{"formula": "4H-carborundum", "case": "native carbon interstitial (C_i), spin magnetic moments of 0 and 1 μB in charge states +2 and +1, respectively", "xc": "r2SCAN", "remark": "this method missed its lab check", "transition level above valence band (+2/+1) [eV]": 0.65, "transition level below conduction band (+2/+1) [eV]": 1.96}
{"formula": "polar orthorhombic ZrO2 (space group 29) with cation-site Sr at 3.12% and compensating O vacancies on 1.56% of the O sublattice", "case": "(001) film, εxx = εyy = -3%, single SQS cell (Zr31SrO63)", "xc": "r²SCAN+rVV10", "volume per cation site [Å³]": 32.81, "mean polar displacement of the anions from their fluorite sites [Å]": 0.310, "mean in-plane stress (positive if tensile) [GPa]": -14.1}